Zr2TaC2N (I4/mmm); PBEsol+SOC; density of states within about 0.2 eV of the Fermi energy 0.291 states/eV per atom
CuAuMnGeSe₄ (I-4, No. 82); GGA-PBEsol; B_0 64 GPa